Calculated properties

When KAgO2 (space group Pmmm) is calculated with HSE06 hybrid DFT, the calculated lowest direct band-gap energy E_dir is 2.840 eV.
We ran HSE06+D3 on C₆N₁₂O₁₆ (space group P2₁/c) (under an applied pressure of 3 GPa) and found that its calculated lowest direct band-gap energy E_dir is 4.014 eV.